Calculated properties

Within r2SCAN, InGa2AlO6 in C2/c is found to have a calculated density of 5.69 g/cm3, an E_hull (compound itself excluded from the hull) of 38 meV per atom and an E_coh of 5.17 eV per atom. Within r2SCAN+rVV10, ordered Mg0.75Zn0.25S in Pmn2_1 is found to have a calculated density of 2.55 g/cm3, an E_hull (compound itself excluded from the hull) of 48 meV per atom and an E_coh of 3.90 eV per atom. SrInAl in Pnma was studied in r2SCAN, where its calculated density equals 4.64 g/cm3, its E_hull (compound itself excluded from the hull) equals 17 meV per atom, its E_coh equals 3.04 eV per atom and its density of states at the Fermi energy equals 0.21 per eV per atom. Mg5SeS4 in R-3m was studied in r2SCAN, where its calculated density equals 3.01 g/cm3, its E_hull (compound itself excluded from the hull) equals 11 meV per atom and its E_coh equals 3.92 eV per atom. Within r2SCAN+rVV10, Ag2SnSeS2 in Cmc2_1 is found to have a calculated density of 5.26 g/cm3, an E_hull (compound itself excluded from the hull) of 40 meV per atom and an E_coh of 3.39 eV per atom. Within r2SCAN, Ba(OCN)I in Pnma is found to have a calculated density of 4.26 g/cm3, an E_hull (compound itself excluded from the hull) of 45 meV per atom and an E_coh of 5.25 eV per atom. MoRu7 in P-6m2 was studied in r2SCAN, where its calculated density equals 12.15 g/cm3, its E_hull (compound itself excluded from the hull) equals -11 meV per atom, its E_coh equals 6.25 eV per atom and its density of states at the Fermi energy equals 0.75 per eV per atom. Within r2SCAN, Zr2Ni2Be15 in R-3m is found to have a calculated density of 3.94 g/cm3, an E_hull (compound itself excluded from the hull) of 14 meV per atom, an E_coh of 4.40 eV per atom and a density of states at the Fermi energy of 0.30 per eV per atom. Within r2SCAN, cobalt tellurite in Pbca is found to have a calculated density of 5.48 g/cm3, an E_hull (compound itself excluded from the hull) of 55 meV per atom and an E_coh of 4.20 eV per atom. LuMo6S8 in R-3 was studied in r2SCAN, where its calculated density equals 6.20 g/cm3, its E_hull (compound itself excluded from the hull) equals -7 meV per atom, its E_coh equals 5.15 eV per atom and its density of states at the Fermi energy equals 0.36 per eV per atom. Within r2SCAN, Zn2Si2AsP3 in C2 is found to have a calculated density of 3.77 g/cm3, an E_hull (compound itself excluded from the hull) of 4 meV per atom and an E_coh of 3.53 eV per atom. Within r2SCAN, Ta3W2 in I4/mmm is found to have a calculated density of 17.73 g/cm3, an E_hull (compound itself excluded from the hull) of 5 meV per atom, an E_coh of 8.05 eV per atom and a density of states at the Fermi energy of 0.86 per eV per atom. Within r2SCAN, MgAl2SnN4 in I-42m is found to have a calculated density of 4.37 g/cm3, an E_hull (compound itself excluded from the hull) of 60 meV per atom and an E_coh of 4.92 eV per atom. Zr2NiAl3 in R-3m was studied in PBEsol, where its calculated density equals 5.48 g/cm3, its E_hull (compound itself excluded from the hull) equals 18 meV per atom and its density of states at the Fermi energy equals 1.02 per eV per atom. When La2Hf2O7 (pyrochlore, Fd-3m) is measured, the density is 7.84 g/cm³. lanthanum hafnate in Cmc2_1 was studied in r2SCAN, where its calculated density equals 7.75 g/cm3, its E_hull (compound itself excluded from the hull) equals 64 meV per atom and its E_coh equals 7.48 eV per atom. Within r2SCAN, GdNi2P2 in I4/mmm is found to have a calculated density of 7.91 g/cm3, an E_hull (compound itself excluded from the hull) of -15 meV per atom, an E_coh of 5.09 eV per atom and a density of states at the Fermi energy of 0.31 per eV per atom. Within r2SCAN, NdNb2O6F in Imma is found to have a calculated density of 5.16 g/cm3 and an E_hull (compound itself excluded from the hull) of 78 meV per atom. SrAl2As2O7 in R-3 was studied in r2SCAN, where its calculated density equals 3.64 g/cm3, its E_hull (compound itself excluded from the hull) equals -3 meV per atom and its E_coh equals 5.41 eV per atom. Cd2Zn2TeSe3 in C2 was studied in r2SCAN+rVV10, where its calculated density equals 5.61 g/cm3, its E_hull (compound itself excluded from the hull) equals 25 meV per atom and its E_coh equals 2.77 eV per atom. Within r2SCAN, TmMn6InSn5 in P-6m2 is found to have a calculated density of 7.98 g/cm3, an E_hull (compound itself excluded from the hull) of -6 meV per atom and a density of states at the Fermi energy of 0.55 per eV per atom. ordered GeTe0.75S0.25 in Pc was studied in r2SCAN+rVV10, where its calculated density equals 5.62 g/cm3, its E_hull (compound itself excluded from the hull) equals 65 meV per atom and its E_coh equals 3.42 eV per atom. Sc2BiAs in P6_3/mmc was studied in r2SCAN, where its calculated density equals 6.53 g/cm3, its E_hull (compound itself excluded from the hull) equals 17 meV per atom, its E_coh equals 4.51 eV per atom and its density of states at the Fermi energy equals 0.23 per eV per atom. Within r2SCAN, ZrMn6GaGe5 in P-6m2 is found to have a calculated density of 7.68 g/cm3, an E_hull (compound itself excluded from the hull) of 27 meV per atom, an E_coh of 3.91 eV per atom and a density of states at the Fermi energy of 0.23 per eV per atom. Within r2SCAN+rVV10, (C4H6O4)(CH4ON2) in P-1 is found to have a calculated density of 1.49 g/cm3, an E_hull (compound itself excluded from the hull) of 110 meV per atom and an E_coh of 4.56 eV per atom.